Computed values

aniline adsorbed on bare bixbyite In2O3(111), coverage 0.56 per nm², intact by r2SCAN+rVV10 -> surface deformation energy 0.12 eV, adsorbate deformation energy 0.02 eV, interaction energy between the distorted adsorbate and distorted surface -1.93 eV, non-local van der Waals contribution to the adsorption energy -0.52 eV
gaseous Cu2(iPr-guan)2 in the saturated vapor over solid Cu2(iPr-guan)2, molecular crystal, space group C2221, 2 formula units per primitive cell by PBE0-D4//rev-vdW-DF2 (remark: the same calculation in rev-vdW-DF2 missed its lab check on differences between like compounds; melting and decomposition are ignored; this method overstates metal-organics' vapor pressures, on average over tenfold) -> molar fraction at a saturation vapour pressure of 1 Torr 1
gas-phase dissociative ionization e⁻ + InMe(OMe) → InMe + OCH3⁺ (rearranged) + 2 e⁻ by ωB97M-V//ωB97X-D3(BJ) (remark: not checked against measurements) -> reaction threshold energy from thermochemistry at 0 K 8.97 eV
germanium-silicon bond oxidation by an aqueous etchant of H$_{2}$O$_{2}$ plus NH$_{3}$ in the Ge(SiH$_{3}$)(OH)$_{2}$-SiH$_{3}$ cluster used to model SiGe, 3 further explicit waters, etchant at 1 mol/L, its parts already together, multistep oxidation by ωB97M-V/C-PCM//B3LYP-D4 (remark: this method missed its lab check) -> ΔG$_{RC}$ relative to isolated reactants (T = 25 °C) 18.5 kJ/mol, Gibbs energy of activation for TS1 measured from the separated reactants (Si-O formation and H transfer, 25 °C) 44.5 kJ/mol, free energy of INT1 (bond still intact) relative to isolated reactants at 25 °C 21.0 kJ/mol, ΔG‡(TS2) with respect to the separated reactants for Ge–Si bond scission at 25 °C 45.4 kJ/mol, free energy of INT2 (bond broken, no replacement group bound) with respect to the isolated reactants at 25 °C 8.1 kJ/mol, Gibbs energy of the third transition state relative to the separated reactants (Ge-O forms, Si-O forms and O-O breaks, 25 °C) 66.7 kJ/mol